- tetragonal SrTiO<sub>3</sub> [I4/mcm, #140], Mo atom occupying a Ti lattice site, charge +2: DFT-r2SCAN (remark: such values missed their lab check, which had only other elements) Sr 3d binding-energy shift from the defect-free crystal in the initial-state approximation (average of 8 atoms 3.4 Å from the defect center) 0.03 eV, initial-state ΔBE(Ti 2p) vs. defect-free crystal (single atom at r = 4.0 Å from defect center) 0.01 eV, initial-state ΔBE(Ti 2p) vs. defect-free crystal (single atom at r = 5.5 Å from defect center) 0.04 eV